Computed values

GGA-PBEsol run on MoCo2Ti (I4/mmm) finished: theoretical density = 8.709 g/cm³, average nearest-neighbor distance ⟨d_NN⟩ = 2.575 angstrom, unit-cell parameter a = 3.772 angstrom, cell parameter along the c axis = 7.013 angstrom, avg. NN distance at the Ti site (12 neighbors) = 2.606 angstrom
GGA-PBEsol run on zeta-V4C3 finished: electronic DOS in a window of about ±0.2 eV centered on the Fermi energy = 0.460 states/eV per atom, shear modulus (VRH average) = 163.3 GPa, VRH Young's modulus = 409.2 GPa, second-order elastic constant C11 = 556.3 GPa, second-order elastic constant C12 = 139.4 GPa, second-order elastic constant C13 = 145.6 GPa